Calculated properties

formula & space group & theory & remark & negative of the reaction energy for O$_{2}$ uptake [eV per molecule] \\
\hline
thallium tetrathiophosphate & P6$_{3}$ & r2SCAN meta-GGA & the crystal is unstable & 4.85 \\